Calculated properties

HF-promoted aqueous hydrolysis of the Si-Si bond of Si(SiH3)F2-SiH3 (Si cluster model), 3 added explicit waters, c(etchant) = 1 mol/L, along the associative path by ωB97M-V/SMD//B3LYP-D4 (remark: this method missed its lab check) → gas-phase electronic part of the Gibbs energy barrier at 25 °C 85.8 kJ/mol, continuum solvation part of the Gibbs energy barrier at 25 °C -48.1 kJ/mol, zero-point part of the Gibbs energy barrier at 25 °C 2.9 kJ/mol, thermal enthalpy part of the Gibbs energy barrier at 25 °C -1.4 kJ/mol, entropic (-TΔS) part of the Gibbs energy barrier at 25 °C 56.3 kJ/mol